Computed values

* Sr3AlAs3 (Cmce), -1.5% uniaxial strain along [100]: r2SCAN meta-GGA calculated VBM–CBM gap 1.30 eV
* CsLaCl4 (R-3m): SevenNet-l3i5 (machine-learned potential) (remark: without LO-TO splitting) highest-frequency Γ mode without LO–TO splitting 221 1/cm
* YVO3 (Imma), +2% uniaxial strain along [010], other dimensions held: DFT (PBEsol) net magnetization 0.40 μB per atom
* α-BFO, under biaxial strain of +3% in the (0001) plane: DFT (PBEsol) calculated VBM–CBM gap 0.99 eV
* In2GaAs2Sb (Cm): PET-OMat-S (machine-learned potential) heat of formation -0.19 eV/atom
* Ba2 Nb1 S6 Sb1 (P-3m1): DFT (PBEsol) crystal density 4.380 g cm⁻³, mean nearest-neighbor separation 2.648 Å, cell length a 6.760 Å, c-axis length 6.530 Å, average distance from the S site to its 2 nearest neighbors 2.563 Å
* C1 Hf2 N3 Ti2 (Cm), (001) plane strained biaxially by +1.6%, remaining dimensions unchanged: revTPSS near-Fermi-level density of states (DOS, window half-width ≈ 0.2 eV) 0.366 states/eV per atom
* Co3 Fe2 Ni2 Pd1 (Pmm2): EAM (force field) V/N 11.8 A^3/atom
* MgCu2-type CaAl2: DFT-LDA B0 60 GPa; vs measured: bulk modulus 47 GPa
* Au2 Cl1 I5 Rb2 (Cm): r2SCAN meta-GGA V/N 39.9 A^3/atom
* Br4 Co1 Cr3 S4, free-standing 2D crystal, uniaxially strained by +1.2% along a shortest lattice vector: PET-OMat-S (machine-learned potential) energy relative to the unstrained structure 1.143 meV atom⁻¹, uniaxial stress (tension positive) 1.081 N/m
* Al4 N1 P3 (R3m), with the lattice vectors of Ga4NP3: PET-MAD-S 1.6 (machine-learned potential) elastic stiffness c44 50.23 GPa
* Ge1 Se2 Sn1 (Pmn21), under biaxial strain of +3.6% in the (010) plane: HSE06@PBE calculated VBM–CBM gap 1.35 eV
* C1 Ge1 Sn2 (P-4m2), under 6 GPa pressure: DFT (PBE) cell length a 3.865 Å, c-axis length 5.620 Å, crystal density 6.369 g cm⁻³, mean nearest-neighbor separation 2.326 Å, shortest Ge–X distance (X in the first shell) 2.541 Å, longest Ge bond length in the first coordination shell 2.541 Å
* Cu3Al (Pmmn): DFT (PBEsol) near-Fermi-level density of states (DOS, window half-width ≈ 0.2 eV) 0.316 states/eV per atom
* Cu1 Li1 O1 (I4/mmm): HSE06+D3(BJ) calculated VBM–CBM gap 2.33 eV
* TiSiO4 (Cmmm): r²SCAN+D3(BJ) lowest optical phonon frequency at Γ (imaginary shown as negative) 131.9 1/cm
* Hf2Ti3CN4 (R3m), -3% biaxial strain in the (0001) plane, other dimensions held: MACE-MPA-0 (machine-learned potential) energy relative to the unstrained structure 41.43 meV atom⁻¹, average in-plane stress (σxx + σyy)/2 (tensile > 0) -22.34 GPa
* C3 Ge5 (P3m1), under 8 GPa pressure: GFN1-xTB (tight binding) V/N 15.3 A^3/atom
* Al1 B1 Ga1 N3 (P3m1), under 8 GPa pressure: DFT (PBE) calculated VBM–CBM gap 2.94 eV
* Bi2 Ge2 S5, free-standing 2D crystal: DFT (PBEsol) calculated VBM–CBM gap 0.61 eV
* Al1 B1 N2 (P-6m2), under 1.5 GPa pressure: PBE+D3 calculated VBM–CBM gap 2.17 eV
* Ba1 Hf2 O6 Sr1 (Imm2): DFT (PBEsol) (remark: doubtful) directionally averaged hole effective mass (harmonic mean) 2.304 m_0
* Al2 In4 P5 Sb1 (Pm): HSE06@PBE calculated minimum direct band gap 0.976 eV